the reaction cyclo[C(CHCH)CHCHCHCH]* → cyclo[C(CHC)CHCHCHCH]* + H* on Al-terminated RuAl(100) by optB88-vdW//rev-vdW-DF2 (remark: the same calculation in rev-vdW-DF2 missed its lab check) -> intrinsic activation energy of the surface step, from the adsorbed reactant 1.07 eV
SiH + SiH₃O dissociation channel of the isolated SiH(OSiH₃) molecule by r2SCAN-D4//ωB97X-D3(BJ) (remark: not checked against measurements) -> 0 K bond dissociation energy 5.04 eV
clean monoclinic HfO₂(1̄11) surface, N atom (in C2H6N; bonded to 2 C, and to Hf of the surface) of the adsorbed product of the step HfCp(NMe2)3 → Hf(C5H5)(NMe2)2* + NMe2*, coverage 0.76 per nm² by r2SCAN ΔSCF on r2SCAN+rVV10 geometries (remark: its lab check passed, but had no case like this; the product may have lower forms) -> binding energy Eb of the nitrogen 1s level with respect to the vacuum level of the surface without adsorbates (calibrated to one measured line) 402.13 eV
clean (111) surface of iridium, C atom (in CH3; bonded to 3 H, and to Ir of the surface; one of 2 alike) of reacted GaMe3 (split into CH3Ga (on Ir) and 2 × CH3 (on Ir)), coverage 0.98 per nm² by RPBE ΔSCF on r2SCAN+rVV10 geometries (remark: not checked against measurements; other products may be lower) -> ΔBE(C 1s) vs. C bonded to 3 H and Ga in GaMe3(g) (adsorbate-free surface work function added) -1.41 eV
a-SiO₂ (4.1 OH/nm²), reaction [C2H3O2]* + Ru(tmm)(CO)3 → [C2H3O2]Ru(tmm)(CO)2* + CO (Ru(tmm)(CO)3 = tricarbonyl(trimethylenemethane)ruthenium) at a full inhibitor layer of acetic acid (bound by AcOH + OH* → C2H3O2* + H2O; 3.4 per nm²), less one molecule per cell,, 1.45 nm² cell, gas at 10 Pa by transition-state theory on ωB97M-V//r2SCAN+rVV10 (remark: not checked against measurements; an unconfirmed saddle; one patch of a glass that a learned potential made; the slab has a lower form; with estimated vibrations) -> log10(k/s⁻¹) from the adsorbed state at 250 °C -4.7
the reaction CH2CHC(O)CHCHC* → CH2CHC(O)CHCC* + H* on Rh(211) by harmonic transition-state theory on r2SCAN+rVV10//rev-vdW-DF2 (remark: the same calculation in rev-vdW-DF2 missed its lab check on barriers; the slab's lower magnetic state isn't used) -> lg(k_fwd/s⁻¹) at 200 °C 5.8, lg(k_fwd/s⁻¹) at 300 °C 7.2, lg(k_fwd/s⁻¹) at 400 °C 8.2, log10 of the reverse rate constant in s⁻¹ at 300 °C, per site at unit coverages 5.0
reaction cyclo[CCHCHCHCHCH]* → cyclo[CCCHCHCHCH]* + H* on Mo/Si-terminated tetragonal MoSi2(110) by rev-vdW-DF2 (remark: not checked against measurements) -> energy change of the surface reaction, each species adsorbed on its own -0.20 eV
the gas-phase reaction ZnCl(NHEt) → ZnCl + NHEt by r2SCAN-D4//PBE0-D3(BJ) (remark: not checked against measurements) -> bond dissociation energy at 298 K (as an enthalpy) 290.9 kJ mol⁻¹
the aqueous cleavage of the Si-C bond of Si(OH)3-CH2CH2SiH3 (a cluster model of SiC or SiCO) by HF, 3 further explicit waters, etchant at 1 mol/L, a second alternative to the lowest path found, dissociative path by ωB97M-V/C-PCM//B3LYP-D4 (remark: this method missed its lab check) -> activation free energy at 25 °C (largest rise from the reactants or any earlier minimum) 183.3 kJ mol⁻¹
Σ7 (111) twist grain boundary in fluorite NiSi2 by RPBE (remark: not checked against measurements) -> work of separation per unit area 1.07 J/m²
polar o-HfO₂ with 3.12% of the cations replaced by Mg and 1.56% of the O sites left vacant as compensation, (111) film at -3% biaxial strain, one quasi-random Hf31MgO63 cell by DFT-r2SCAN (remark: not checked against measurements) -> a-axis length 5.171 Å, unit-cell dimension along the b axis 4.984 Å, unit-cell dimension along the c axis 5.024 Å
alpha-Al2O3 (R-3c), C on Al's site next to interstitial O, charge +2, C1 symmetry by DFT-r2SCAN -> average distance between the defect C atom and 3 neighboring O atoms 1.388 Å, O–O bond length at the defect 1.426 Å, total spin magnetic moment 1 μ_B
individual Ir adatom on Cu(111) at +3% (tensile) in-plane biaxial strain by transition-state theory on r2SCAN+rVV10 (remark: not checked against measurements; functionals disagree on its spin; only a scale, as the barrier is under 3 kT) -> hop frequency per pathway in the easiest direction at 25 °C 7.1e+11 s⁻¹, hop frequency per pathway in the easiest direction at 100 °C 8.5e+11 s⁻¹, hop frequency per pathway in the easiest direction at 250 °C 1e+12 s⁻¹, hop frequency per pathway in the easiest direction at 400 °C 1.2e+12 s⁻¹
amorphous MoO₃ surface bearing 4.1 OH groups per square nanometer, a model of the native oxide on Mo metal, tetrakis(ethylmethylamido)hafnium adsorbed, 1.46 nm² cell by optB88-vdW//r2SCAN+rVV10 (remark: not checked against measurements; an electron probably moves on adsorption; one patch of a glass that a learned potential made) -> molecular adsorption energy (negative if bound) -2.35 eV
bcc Mo(110) / D513 Cu2Al3(11-20) junction, listed from the bottom up, matched at 11:2 surface cells, strained by up to 2.3%, each crystal's close-packed rows turned from the last one's by 9° by LAK + Landauer transport (remark: the same calculation in r2SCAN missed its lab check on sharp joins of pure metals; an idealized interface; a lower structure may exist) -> resistance–area product (RA) 2.35 fΩ m², average probability that an electron coming from the lower Mo is reflected 76.6 %, average reflection probability of electrons arriving from the overlying Cu₂Al₃ 51.7 %, areal Landauer conductance 0.2730 ×10¹⁵ S/m²
amorphous indium gallium zinc oxide with an atomic ratio of In:Ga:Zn = 4:2:3, O atom (bonded to 1 In and 2 Ga at 1.81 to 2.10 Å), defect-free, quenched sample 6 by DFT-r2SCAN (remark: such values missed their lab check; a learned potential made the glass) -> oxygen-17 quadrupolar coupling C_Q 5.15 MHz, quadrupolar asymmetry parameter ηQ 0.21
single Co adatom on Cl-terminated Si(111) (one Cl per surface Si atom) by r2SCAN+rVV10 (remark: this method missed its lab check on metal adatoms; one such structure, met by chance) -> adsorption energy vs. the gas-phase atom in the incorporated or restructured geometry -3.294 eV
H_i in low-density a-InGaZnO₄ (ρ = 5.53 g/cm³), 168-atom sample no. 2 by DFT-r2SCAN (remark: a learned potential made the glass; not checked against measurements; the RPA puts such levels lower in energy; the trap may ionise in a larger cell) -> energy of the conduction band minimum relative to the (+1/-1) transition level, between each charge state's most favourable site -0.78 eV
Zr + Bi system (two neutral atoms in free space), lowest electronic state found, relative to the separate atoms by scalar-relativistic CCSD(T) (remark: not checked against measurements; lacks spin-orbit coupling, which matters here) -> interaction energy at a separation of 2 Å 3.950 eV, interaction energy at a separation of 2.4 Å -1.891 eV
zinc-blende Si₀.₅Ge₀.₅ (F4̄3m), Ge-site vacancy (V_Ge), an ordered alloy, charge -2, spin 1, about D2d symmetry, nucleus: Si with 3 Ge at 2.43 to 2.50 Å, with the most spin, mean of 4 alike by DFT-HSE06 (remark: a lower, rearranged state exists; the state is in doubt) -> local spin population from Voronoi analysis 0.232 electrons, integrated s spin density inside the atomic PAW sphere 0.051 electrons, local p-channel spin population (PAW-sphere projection) 0.056 electrons, d-orbital spin population in the atom's PAW sphere 0.003 electrons
gas-phase negative ion formation via e⁻ + IF₃ → IF₂ + F⁻ by r2SCAN-D4//ωB97X-D3(BJ) (remark: not checked against measurements) -> thermochemical reaction threshold ΔE(0 K) -0.31 eV
anatase TiO₂:Ce (3 Ce_Ti per 8 f.u.), one quasi-random cell, stress-free by HSE06 on r2SCAN+rVV10 geometries (remark: the same calculation in r2SCAN+rVV10 missed its lab check; the anatase cell is probably only metastable; the anatase cell is partly reconstructed; functionals give different forms of the anatase cell; these methods wrongly put other TiO2 phases below rutile) -> E − E_rutile -156.4 meV per formula unit
gas-phase dissociative electron attachment e⁻ + SiHMe → SiMe⁻ + H by CCSD(T)//ωB97X-D3(BJ) (remark: not checked against measurements) -> thermochemical reaction threshold ΔE(0 K) 2.39 eV
H interstitial in amorphous In-W-O (In:W = 14:1), charge -1, as a hydroxyl whose O is bonded to In at 2.20 Å, In at 2.26 Å, In at 2.31 Å, with the next O 2.35 Å from H by DFT-r2SCAN (remark: a learned potential made the glass; this method's wavenumbers just missed their lab check) -> O-H stretching mode frequency (harmonic) 3647 1/cm, d(O–H) 0.970 Å, q_Bader(H) 0.56 e
interstitial carbon near the 4H-SiC(112̄0)/SiO₂ interface, 0.9 Å into the amorphous SiO2 from interface 1, bonded to 1 C + 2 Si at charge +2, bonded to 1 C + 2 Si at charge -2 by DFT-HSE06 (remark: one site in one model; this method missed its lab check) -> isotropic C1̄3 hyperfine coupling of the atom with the most spin at charge state +1 19.3 MHz
Ni2Si (Pnma), H trapped at a vacancy of Si, H next to 5 Ni, including the vacancy's formation, H taken from H2 gas, removed Si referred to the pure element by RPBE on rescaled r2SCAN geometries (remark: not checked against measurements) -> solution energy without ZPE correction 1.87 eV, solution energy including r2SCAN zero-point energy 1.87 eV
beta-gallia (C2/m), P incorporated on the Ga sublattice (P_Ga), on the 4i site with 4 O neighbours at a mean 1.85 Å, with the pure elements as reservoirs by DFT-HSE06 (remark: not checked against measurements) -> formation energy with the Fermi level at midgap -2.03 eV, most stable charge state with the Fermi level at midgap 2 e, charge-state +2 formation energy (EF at the VB maximum) -6.25 eV
Si2N2O (Cmc21), Zn on Si's site, net spin 3 μB at charge +1 and 2 μB at charge 0, in a metastable form at charge 0 by DFT-r2SCAN (remark: the spin is unsure; from an extrapolated curve; such barriers missed their lab check, and real ones can be far lower) -> classical hole capture barrier at charge 0 from the configuration coordinate diagram 0.12 eV, Marcus-theory energy barrier to hole capture, initial charge 0 0.12 eV
diamond-cubic germanium, Mn interstitial defect (Mnᵢ), in its lowest form at each charge by DFT-r2SCAN -> one third of the trace of the isotropic elastic dipole tensor, Tr(P)/3, in the +2 charge state with the Fermi energy at the valence-band edge (positive if the defect expands the lattice) 7.3 eV
amorphous indium gallium zinc oxide with an atomic ratio of In:Ga:Zn = 1:4:1, O atom (bonded to 2 Ga and 1 Zn at 1.84 to 2.06 Å), defect-free, quenched sample 1 by LAK on r2SCAN geometries (remark: such values missed their lab check; a learned potential made the glass) -> oxygen-17 quadrupolar coupling C_Q 5.66 MHz
the aqueous cleavage of the Si-F bond of Si(SiH3)3-F (a cluster model of silicon after a halogen's etch) by OH⁻, 3 further explicit waters, etchant at 1 mol/L, associative path by DLPNO-CCSD(T)/CBS//B3LYP-D4 plus ωB97M-V/SMD solvation (remark: this method missed its lab check; rough, as its top isn't a saddle) -> activation free energy at 25 °C (largest rise from the reactants or any earlier minimum) 28.2 kJ mol⁻¹, base-10 logarithm of the per-bond Eyring rate in s⁻¹ at 25 °C and an etchant concentration of 1 mol L⁻¹ 7.9
bare W(110) versus amorphous Si₃N₄ with 4.3 NH₂ and 4.3 NH per nm², initial uptake of HfCl4 after the inhibitor benzotriazole (100 Pa; a full layer wherever it stays), precursor at 10 Pa by transition-state theory on optB88-vdW//r2SCAN+rVV10 (no better than guessing on published processes) (remark: r2SCAN+rVV10 missed its lab check on sticking probabilities; first steps on ideal surfaces, not a film's selectivity; one patch of a glass that a learned potential made; the limits are for a further step that takes 1 s or no time; the slab has a lower form; this approach missed its lab check on selectivity; uptake on Si3N4 is rough; uptake on W(110) may be too high) -> lower estimate of log10 of the relative uptake rate, W(110) vs. Si₃N₄, at T = 250 °C 16.0, lower estimate of log10 of the relative uptake rate, W(110) vs. Si₃N₄, at T = 350 °C 11.5, upper bound on log10 of the uptake-rate ratio, W(110) to Si₃N₄, at 250 °C 17.4, upper bound on log10 of the uptake-rate ratio, W(110) to Si₃N₄, at 350 °C 15.5